{"formula": "Ni3In7", "sg": "Im-3m", "case": "neutral In self-interstitial, 40 atoms/cell", "xc": "r2SCAN", "density of states within about 0.4 eV of the Fermi level [states/eV per atom]": 0.253}
{"formula": "Nb2Si3C5", "sg": "P3m1", "xc": "WC", "density of states within about 0.4 eV of the Fermi level [states/eV per atom]": 0.347}
{"formula": "HfWTi2O8", "sg": "C2/m", "case": "neutral W on the Ti site, 36 atoms/cell", "xc": "HSE06", "density of states within about 0.4 eV of the Fermi level [states/eV per atom]": 0.115, "spin polarisation near the Fermi level [%]": 99.12, "net spin moment of the cell [μB]": 8, "largest spin moment on one atom [μB]": 0.914}
{"formula": "Ta3CN2", "sg": "P-6m2", "case": "S dopant on a N site (site 1 of 2), substituted fraction x = 1/16", "xc": "OFR2", "density of states within about 0.4 eV of the Fermi level [states/eV per atom]": 0.346}
{"formula": "Rh3Bi2S2", "sg": "I213", "case": "P dopant on a S site, substituted fraction x = 1/8", "xc": "r2SCAN+SOC", "density of states within about 0.4 eV of the Fermi level [states/eV per atom]": 0.538}
{"formula": "MAX-phase Ti2AlN", "case": "H dopant on a N site, substituted fraction x = 1/8", "xc": "HISS", "density of states within about 0.4 eV of the Fermi level [states/eV per atom]": 0.354}
{"formula": "VMo3Ga2C2", "sg": "P3m1", "xc": "LDA", "density of states within about 0.4 eV of the Fermi level [states/eV per atom]": 0.617}
{"formula": "Y2Cr2C3", "sg": "C2/m", "xc": "r2SCAN+rVV10", "density of states within about 0.4 eV of the Fermi level [states/eV per atom]": 0.574}
{"formula": "CaCu6As2", "sg": "P4/mmm", "case": "neutral As on the Cu site (12-fold site), 36 atoms/cell", "xc": "r2SCAN", "density of states within about 0.4 eV of the Fermi level [states/eV per atom]": 0.288}
{"formula": "Sc8As3SeS4", "sg": "R-3m", "xc": "r2SCAN+SOC", "density of states within about 0.4 eV of the Fermi level [states/eV per atom]": 0.416}
{"formula": "TaPt6Al", "sg": "P4/mmm", "case": "Ge dopant on an Al site, substituted fraction x = 1/4", "xc": "mBEEF", "density of states within about 0.4 eV of the Fermi level [states/eV per atom]": 0.379}
{"formula": "Hf2TaIr", "sg": "P4/mmm", "case": "neutral Ta on the Ir site, 32 atoms/cell", "xc": "mBEEF", "density of states within about 0.4 eV of the Fermi level [states/eV per atom]": 0.924}
{"formula": "Y2BiO2", "sg": "I4/mmm", "case": "Zn dopant on a Bi site, substituted fraction x = 1/5", "xc": "r2SCAN", "density of states within about 0.4 eV of the Fermi level [states/eV per atom]": 0.174}
{"formula": "UNi4Al", "sg": "F-43m", "case": "Tl substituting for Al, 1 in 4", "xc": "r2SCAN", "density of states within about 0.4 eV of the Fermi level [states/eV per atom]": 1.567}
{"formula": "1T-TiTe2", "sg": "P-3m1", "case": "Zr substituting for Ti, 1 in 9", "xc": "HSEsol", "density of states within about 0.4 eV of the Fermi level [states/eV per atom]": 0.298}
{"formula": "Fe2Rh6B", "sg": "Fm-3m", "case": "Ga dopant on a B site, substituted fraction x = 1/4", "xc": "r2SCAN", "density of states within about 0.4 eV of the Fermi level [states/eV per atom]": 0.739, "spin polarisation near the Fermi level [%]": 8.20, "net spin moment of the cell [μB]": 37.16, "largest spin moment on one atom [μB]": 3.589}